Simulation summary

Calculations on monoclinic Ag2BaGeS3Se (space group P21) (-3% biaxial strain in the (100) plane, other dimensions held) with HSE12 yield a calculated direct gap E_g,dir of 1.890 eV. Calculations on cubic SnTiPb2O6 (space group Fm-3m) with HSEsol yield a calculated direct gap E_g,dir of 3.683 eV.